RPBE gives interstitial Au in AuAl2 [Fm-3m] (remark: not checked against measurements) an effective formation energy at 300 °C and exact stoichiometry of 1.30 eV. PBEsol gives the Si vacancy on Si-terminated C40 NbSi2(10-10) (top atoms shifted to the lowest form found in the cut's own cell) (remark: not checked against measurements) an effective formation energy (stoichiometric bulk reference, 300 °C) of 0.19 eV. PBEsol gives the Si adatom on the CrB-type LuSi(110) surface with Si termination (unreconstructed surface, lowest-energy termination) (remark: not checked against measurements; uses lower magnetic states in which it wasn't relaxed) an effective formation energy (stoichiometric bulk reference, 300 °C) of 0.33 eV. PBEsol predicts that Mo–vacancy pair on the Al sublattice in Al5Mo [R-3c] (remark: the same calculation in r2SCAN missed its lab check on diffusion in compounds) has an effective formation energy at 300 °C and exact stoichiometry of 3.08 eV. r2SCAN gives the Y adatom on Al/Y-terminated D019 Al3Y(10-10) (unreconstructed surface, lowest-energy termination) (remark: not checked against measurements; uses lower magnetic states in which it wasn't relaxed) an effective formation energy (stoichiometric bulk reference, 300 °C) of 1.71 eV. PBEsol gives a native palladium interstitial in PdAl [P213] (remark: not checked against measurements) an effective formation energy at 300 °C and exact stoichiometry of 3.49 eV. PBEsol predicts that the Sc adatom on Sc-terminated C15 Al2Sc(100) (ideal cut, lowest-energy termination) (remark: not checked against measurements; its lowest form is Sc on Al's site plus Al adatom; this ideal face wouldn't be stable in equilibrium) has an effective formation energy (stoichiometric bulk reference, 300 °C) of 0.55 eV. RPBE predicts that Hf–vacancy pair on the Si sublattice in hafnium monosilicide (HfSi) [Pnma] (remark: the same calculation in r2SCAN missed its lab check on diffusion in compounds) has an effective formation energy at 300 °C and exact stoichiometry of 5.64 eV.